Computed values

Sn4Cu3NiSr2 (P-4m2, no. 115); r2SCAN; plasma frequency 4.91 eV; square root of the mean-square Fermi velocity 6.84 ×10⁵ m/s; product of resistivity and mean free path 14.7 ×10⁻¹⁶ Ω m²; minimum unscreened plasma frequency 2.79 eV; ωp,max 5.67 eV; ρλ along the most favorable axis 11.2 ×10⁻¹⁶ Ω m²
Ir5Mo3 (Amm2, no. 38); r2SCAN; plasma frequency 4.24 eV; square root of the mean-square Fermi velocity 3.97 ×10⁵ m/s; product of resistivity and mean free path 12.5 ×10⁻¹⁶ Ω m²; minimum unscreened plasma frequency 4.00 eV; ωp,max 4.40 eV; ρλ along the most favorable axis 11.4 ×10⁻¹⁶ Ω m²
Ag2ZnAl3 (P4/mmm); r2SCAN; plasma frequency 8.20 eV; square root of the mean-square Fermi velocity 11.8 ×10⁵ m/s; product of resistivity and mean free path 9.00 ×10⁻¹⁶ Ω m²; minimum unscreened plasma frequency 7.43 eV; ωp,max 8.56 eV; ρλ along the most favorable axis 8.37 ×10⁻¹⁶ Ω m²
La5Ge3S (P6_3/mcm, no. 193); r2SCAN; plasma frequency 1.40 eV; square root of the mean-square Fermi velocity 2.07 ×10⁵ m/s; product of resistivity and mean free path 56.7 ×10⁻¹⁶ Ω m²; minimum unscreened plasma frequency 1.34 eV; ωp,max 1.52 eV; ρλ along the most favorable axis 43.6 ×10⁻¹⁶ Ω m²